formula & symmetry & functional & result \\
\hline
SrCo2Ga & R-3m & r2SCAN+SOC & orbital moments (spins along c, Ga) -0.004 μB; orbital moments (spins along a, Ga) 0.006 μB \\
LaMnCuP$_{2}$ & I-4m2, No. 119 & r2SCAN+SOC & orbital moments (spins along [1 −1 0], Mn) 0.012 μB; orbital moments (spins along [110], Mn) 0.012 μB \\
Mg$_{3}$MnTe$_{4}$ & P-4m2, No. 115 & r2SCAN+SOC & orbital moments (spins along c, Mn) 0.025 μB; orbital moments (spins along a, Mn) 0.025 μB \\
ScFe$_{2}$Pd$_{8}$ & C2/m, No. 12 & r2SCAN+SOC & orbital moments (spins along b, Fe) 0.057 μB; orbital moments (spins along [0.19 0 1], Fe) 0.059 μB \\
Y$_{2}$V$_{2}$Fe$_{15}$ & R-3m, No. 166 & r2SCAN+SOC & orbital moments (spins along c, Y) -0.008 μB; orbital moments (spins along a, Y) -0.006 μB \\
Sr4Mn2O7 & P21/c & r2SCAN+SOC & orbital moments (spins along c, Mn) -0.011 μB; orbital moments (spins along b, Mn) -0.008 μB \\
Y$_{2}$CrAuC & P4/mmm, No. 123 & r2SCAN+SOC & orbital moments (spins along c, Y) -0.011 μB; orbital moments (spins along c, Cr) -0.020 μB; orbital moments (spins along a, Y) 0.008 μB \\
WCrCo$_{2}$ & P4/mmm, No. 123 & r2SCAN+SOC & orbital moments (spins along a, Cr) -0.016 μB \\
MnNi$_{12}$Cu$_{3}$ & P4/mmm, No. 123 & r2SCAN+SOC & orbital moments (spins along c, Mn) 0.013 μB; orbital moments (spins along a, Mn) 0.015 μB \\
Pd$_{2}$CrTe$_{6}$ & C2/m, No. 12 & r2SCAN+SOC & orbital moments (spins along [1 0 0.39], Cr) 0.023 μB \\
MgMnRh$_{2}$ & P4/mmm, No. 123 & r2SCAN+SOC & orbital moments (spins along c, Mn) 0.021 μB; orbital moments (spins along c, Rh) 0.010 μB; orbital moments (spins along [1 −1 0], Mn) 0.019 μB; orbital moments (spins along [1 −1 0], Rh) 0.004 μB \\
ScMn$_{4}$Si$_{2}$ & P4$_{2}$/mnm, No. 136 & r2SCAN+SOC & orbital moments (spins along c, Mn) 0.014 μB; orbital moments (spins along a, Mn) 0.011 μB \\